Crystal & Symmetry & Method & Remark & Result \\
\hline
Sc$_{2}$CoIn & No. 123 & HISS & - & computed band gap 0.00 eV \\
Au2Ni2AsP & P4mm & HSE06 & doubtful: it includes the strain energy of another functional's geometry & enthalpy of formation -0.02 eV/atom \\
Mg3GaC & Pm-3m & HSE06 & - & lowest optical-branch frequency at the BZ center (negative for an imaginary mode) 136.3 1/cm \\
CuInSn & P42/mmc & PBEsol & - & incompressibility 72 GPa \\